Computed values

## TiN (space group #225), vacancy-assisted zinc migration, occupying the N lattice site, associated with a missing N atom
PBEsol on r2SCAN geometries results
remark: the same calculation in r2SCAN missed its lab check
extrinsic diffusion activation energy (fixed vacancy concentration): 2.74 eV

## a-In-Zn-O (cation ratio In:Zn = 2:1), Zn atom (bonded to 4 O at 1.94 to 2.00 Å), pristine structure from quench run 1
r2SCAN meta-GGA results
remark: such values missed their lab check; a learned potential made the glass; the sign means little, as η is near 1
C_Q (e²qQ/h) of ⁶⁷Zn: -19.5 MHz
quadrupolar asymmetry: 0.96

## SiO2 (amorphous, Si:OH = 6:1, model formula Si36O75H6), reaction Si-OH + H2 → Si-H + H2O of one molecule with one Si-OH bond, for a representative 1.62 Å bond between the Si under attack (bound to 4 O) and the leaving-group O (bound to 1 H and 1 Si, bond angle 116°)
transition-state theory on r2SCAN+rVV10 results
remark: not checked against measurements; the glass is a bond-switching model; no tunnelling or back reaction
log10(A/s⁻¹) at 900 °C (ZPE term included in A): 11.3

## forward step Ni(CH3N(CH3)CHCH(CH3)O)* → Ni* + CH3N(CH3)CHCH(CH3)O* on the mixed Ni/Si-terminated NiSi(111) surface
harmonic transition-state theory on RPBE//rev-vdW-DF2 results
base-10 logarithm of the forward reaction rate constant in s⁻¹ at 200 °C: 6.3
base-10 logarithm of the forward reaction rate constant in s⁻¹ at 300 °C: 7.7
base-10 logarithm of the forward reaction rate constant in s⁻¹ at 400 °C: 8.6
base-10 logarithm of the per-site reverse rate constant in s⁻¹ at 300 °C and unit coverages: 9.4

## YIrSn (space group #62), DFT-r2SCAN optimised structure, b0 < a0 < c0
PBEsol + Boltzmann transport with a constant mean free path results
remark: the same calculation in r2SCAN missed its lab check; so anisotropic that a polycrystal's value can lie far from the mean
apparent charge-carrier density from the modulus of the mean Hall constant at 295 K: 11.8 ×10²² cm⁻³
Hall mobility at 295 K normalized to a 1 nm mean free path: 0.310 cm²/(V s)

## wurtzite-structure GaN with 16.7% of its cation sites occupied by Sc, (0001) film, -3% epitaxial strain, one Ga40Sc8N48 SQS supercell, single-domain state
r2SCAN meta-GGA results
remark: not checked against measurements
piezoelectric coefficient e33: 0.51 C m⁻²
piezoelectric coefficient e31: -0.66 C m⁻²
piezoelectric coefficient e15: -0.45 C m⁻²
clamped-film piezoelectric coefficient e31,f: -0.82 C m⁻²

## NbSi2 (space group #181), (0001) face
RPBE//rev-vdW-DF2 results
remark: not checked against measurements
surface energy γ: 2.09 J/m²

## self-trapped holes (a peroxide at charge +2) in amorphous In-Ga-Zn oxide (In:Ga:Zn = 4:1:1), on atoms within a few Å of an O site at the top of the valence band, originally bonded to In at 2.05 Å, In at 2.11 Å, In at 2.15 Å, Fermi level at the conduction band minimum, against the perfect film
DD-PBE0 results
remark: a learned potential made the glass; not checked against measurements, and a related check on crystals missed; a single hole may be bound too weakly; one site in one model
E^f (q = +1): 1.75 eV

## Al/Nb co-substituted Pca2₁ HfO2 (Al on 6.25% of cation sites, Nb on 6.25% of cation sites), (001) growth plane, -2% biaxial strain, disorder represented by a single quasi-random Hf28Al2Nb2O64 supercell
DFT (PBEsol) results
remark: not checked against measurements
a lattice parameter: 5.126 Å
lattice parameter b: 4.881 Å
c-axis lattice parameter: 5.086 Å

## amorphous In-Zn oxide (In:Zn = 1:2), O atom (bonded to 2 In and 1 Zn; to 3 In and 1 Zn without the defect; 2.98 Å from the defect) at an O vacancy (charge 0; the missing O was bonded to 3 In and 1 Zn; nearest metals In at 1.2 Å, Zn at 2.1 Å, In at 2.3 Å, In at 3.1 Å and In at 3.2 Å)
r2SCAN meta-GGA results
remark: such values missed their lab check; a learned potential made the glass; the structure isn't a minimum in HSE06
C_Q(¹⁷O): 5.48 MHz
quadrupolar asymmetry: 0.28

## gaseous BF(OH)2, name: fluorodihydroxyborane
binary-encounter-Bethe (BEB) theory on Hartree-Fock orbitals with an ωB97M-V threshold results
remark: not checked against measurements
σ_max (total electron-impact ionization): 5.66 Å²
electron energy at the peak of the ionisation cross section: 106 eV

## baddeleyite (ZrO2), Mg(Zr), charge -1, spin 1/2, about C1 symmetry, nucleus: Mg with 6 O at 2.02 to 2.23 Å, part of the defect, 2.18 Å from the atom with the most spin
r2SCAN on HSE06 geometries results
remark: this charge is never the stable one; the isotropic part lacks core polarization
²⁵Mg Fermi contact term a_iso: 2.00 MHz
b(²⁵Mg) = (A∥ − a)/2: -0.20 MHz

## Br atom loss from gaseous FeBr(CO)2 to form Fe(CO)2
ωB97M-V//ωB97X-D3(BJ) results
remark: not checked against measurements; the double hybrid and the other functionals disagree; a ground state's spin is unsure
energy required to break the bond at T = 0 K: 3.66 eV

## gas-phase elimination of an atomic chlorine anion from C2HCl3⁻ to leave CCl2CH, parent molecule: trichloroethylene
ωB97M-V//ωB97X-D3(BJ) results
remark: not checked against measurements
energy of dissociation at 0 K: 0.91 eV

## gas-phase dissociation SnEtCl2⁻ → SnEtCl⁻ + Cl
ωB97M-V//ωB97X-D3(BJ) results
remark: not checked against measurements
energy of dissociation at 0 K: 4.47 eV

## anatase-phase TiO2 in which 4 Ga and 4 Sb replace Ti atoms in a cell of 8 formula units, most stable configuration found, cell and ions fully relaxed, P2/c symmetry
r2SCAN+rVV10 results
remark: not checked against measurements
avg. bond distance for Ga: 1.973 Å
shortest Ga bond length: 1.942 Å
effective number of neighbours coordinating gallium: 5.9
Δr_max(Ga) from the ideal site: 0.08 Å
avg. bond distance for Sb: 1.984 Å
shortest Sb bond length: 1.945 Å

## wurtzite AlN with Ca on 16.7% of the cation sites and Zr on 16.7% of the cation sites, (0001) film at 0% biaxial strain, one quasi-random Al32Ca8Zr8N48 cell, single domain
DFT-LDA results
remark: the same calculation in r2SCAN+rVV10 missed its lab check
out-of-plane d33,f of a substrate-clamped film: 10.07 pm/V

## 4H-SiC, H(i)-B(C), 4H polytype, charge state 0, point group Cs
RPBE at r2SCAN's lattice results
length of the defect's H-B bond: 1.197 Å

## pristine Cu(110), tetrakis(dimethylamido)hafnium adsorbed on a full inhibitor layer of butanethiol (bound by BuSH → C4H9S* + ½ H2; 5.6 per nm²), surface cell area 1.08 nm²
r2SCAN+rVV10 results
remark: not checked against measurements
molecular ΔE_ads (negative for binding): -0.54 eV

## H-covered Si(001)-2×1, reaction BCl3(g) + H* → BCl2* + HCl(g) (exchange with a surface group; the two bonds swap partners) at a surface Ge atom next to Si, 2.36 nm² cell
transition-state theory on rev-vdW-DF2//r2SCAN+rVV10 results
remark: not checked against measurements
log10 of the rate in s⁻¹ per unoccupied site for gas-phase reactant at 1 Torr crossing the barrier at 400 °C: -5.7
log10 of the rate in s⁻¹ per unoccupied site for gas-phase reactant at 1 Torr crossing the barrier at 600 °C: -3.8
log10 of the rate in s⁻¹ per unoccupied site for gas-phase reactant at 1 Torr crossing the barrier at 800 °C: -2.6
log10 of the rate in s⁻¹ per unoccupied site for gas-phase reactant at 1 Torr crossing the barrier at 1000 °C: -1.7
log k (base 10, s⁻¹) referenced to the adsorbed state, T = 400 °C: 3.1
log k (base 10, s⁻¹) referenced to the adsorbed state, T = 600 °C: 5.3

## amorphous SiO2 with 4.1×10¹⁴ OH/cm², reaction [C4H9O3P]H* + HfCp(NMe2)3 → [C4H9O3P]Hf(C5H5)(NMe2)2* + HNMe2 (HfCp(NMe2)3 = (cyclopentadienyl)tris(dimethylamido)hafnium) at a full inhibitor layer of butylphosphonic acid (bound by BuPO3H2 + OH* → PC4H10O3* + H2O; 3.4 per nm²), surface cell area 1.45 nm²
rev-vdW-DF2//r2SCAN+rVV10 results
remark: not checked against measurements; one patch of a glass that a learned potential made; the slab has a lower form
ΔE, separated reactants → adsorbed products: -1.64 eV
reaction energy from the separated reactants to the separated products: -1.29 eV

## asymmetric 61° (-5 5 -2)/(-1 1 1) GB in θ-phase CuAl2
r2SCAN meta-GGA results
remark: not checked against measurements; sensitive to the k-points
GB energy: 0.25 J/m²

## diamond cubic Si (space group Fd-3m), Sn on Si's site next to interstitial F, charge 0, spin 1/2, about Cs symmetry, nucleus: Si with 4 Si at 2.33 to 2.36 Å, 5.44 Å from the atom with the most spin
HSE06 hybrid DFT results
remark: this charge is never the stable one; probably depends on the cell's size; the isotropic part lacks core polarization
²⁹Si A-tensor principal component of least magnitude: -32.0 MHz
²⁹Si hyperfine parameter A2 (principal values ordered by magnitude): -32.3 MHz
²⁹Si principal hyperfine coupling constant of largest magnitude: -36.7 MHz

## MoO(OH)Cl2(a) → MoO2Cl2(a) + H(a) on the Mo(321) facet
rev-vdW-DF2 results
remark: this method missed its lab check
forward activation barrier from the adsorbed reactant: 0.76 eV

## a shorted capacitor of wurtzite GaN (0001) between Cr(110) electrodes, 8 cation planes thick, bcc Cr strained to fit the film, single domain
r2SCAN+rVV10 results
remark: this method missed its lab check; an interface reacted; sensitive to spin; carriers spilled into the film in r2SCAN+rVV10, so barriers and fields reflect a pinned band edge, not the interface; includes any change in the interface's bonding
Φn(P away from electrode) − Φn(P toward electrode): -1.53 eV
thick-film-scaled ΔΦB for electrons (P away from electrode − P toward electrode): -1.44 eV
λ_eff: -0.048 Å

## gas-phase dissociative electron attachment e⁻ + SiMe2(iPr) → SiMe2⁻ + iPr
r2SCAN-D4//ωB97X-D3(BJ) results
remark: not checked against measurements
thermodynamic threshold (T = 0 K): 1.75 eV

## wurtzite-structure ZnO with 33.3% of its cation sites occupied by Mg, Zn32Mg16O48 SQS (one configuration), (0001) film strained biaxially by +2%, homogeneous +P to -P or reverse switching through the layered hexagonal structure
r2SCAN meta-GGA results
remark: the same calculation in r2SCAN+rVV10 missed its lab check; real films switch at far lower fields
forward intrinsic coercive field (maximum-slope estimate from the switching path): 14.5 MV/cm
ideal coercive field from the steepest point of the switching energy profile, backward: 14.5 MV/cm

## gaseous TaOBr2, name: dibromooxotantalum
PBE0-D3(BJ)//ωB97X-D3(BJ) results
remark: not checked against measurements
vertical IP: 8.93 eV
first adiabatic ionization energy: 8.44 eV
vertical electron affinity: 1.76 eV
EA (adiabatic): 1.85 eV
vertical detachment energy (VDE) of the anion: 1.95 eV

## gas-phase electron-impact dissociative ionization e + VO(OH)3 → V(OH)3⁺ + O + 2e
B2GP-PLYP-D3(BJ)//ωB97X-D3(BJ) results
remark: not checked against measurements
thermodynamic threshold (T = 0 K): 14.17 eV

## monoclinic HfO2 (space group #14), V(O)-V(Hf), charge -3, spin 1/2, on the O site with 3 Hf at a mean 2.08 Å, about C1 symmetry, nucleus: O with 4 Hf at 2.10 to 2.27 Å, 2.1 Å from the atom with the most spin
HSE06 hybrid DFT results
¹⁷O A-tensor eigenvalue of smallest magnitude: -4.69 MHz
oxygen-17 hyperfine interaction tensor eigenvalue with the middle absolute value: -4.89 MHz
¹⁷O principal hyperfine coupling constant (largest in magnitude): -10.1 MHz
core-polarisation term of the isotropic ¹⁷O HFCC: 0.90 MHz

## 0.25 ML O(fcc)/Ir(111)-(2×2), C atom (in CH3; bonded to 3 H, and to O of the surface) of reacted AlMe2(OiPr) (split into C4H10AlO (on Ir and O) and CH3 (on O)), areal coverage of 0.98 per square nanometer
r2SCAN ΔSCF on r2SCAN+rVV10 geometries results
remark: not checked against measurements; other products may be lower
C 1s binding energy shift relative to C bonded to 3 H and Al in gas-phase dimethylaluminum isopropoxide, after adding the work function of the adsorbate-free surface: 1.66 eV
initial-state part of the C 1s shift (relative to C bonded to 3 H and Al in gaseous AlMe2(OiPr), after adding the adsorbate-free surface's work function): 3.43 eV
final-state (screening) part of the C 1s shift (relative to C bonded to 3 H and Al in gaseous AlMe2(OiPr), after adding the adsorbate-free surface's work function): -1.77 eV

## isolated system of one neutral nitrogen atom and one neutral vanadium atom, best candidate found for the electronic ground state
scalar-relativistic r2SCAN results
highest occupied orbital eigenvalue εH at 0.35 Å: -2.44 eV
highest occupied orbital eigenvalue εH at 0.4 Å: -1.37 eV
highest occupied orbital eigenvalue εH at 0.45 Å: -2.86 eV
highest occupied orbital eigenvalue εH at 0.5 Å: -2.87 eV
highest occupied orbital eigenvalue εH at 0.6 Å: -2.88 eV
highest occupied orbital eigenvalue εH at 0.7 Å: -2.94 eV